Calculated properties

Ge3Si2 in R-3m, +4.5% biaxial strain in the (0001) plane
functional: HSE06
theoretical band-gap energy: 0.3 eV
measured: Si0.4Ge0.6 (alloy, amorphous): optical gap = 1.41 eV (film, hydrogenated alloy)

HfZrGe2O8 in Cm, on the lattice of HfTiGe2O8
functional: HSE06+BSE
EB of the lowest-lying direct exciton: 0.937 eV
energy of the first bright exciton: 5.387 eV
n at 589 nm including e–h interaction: 1.987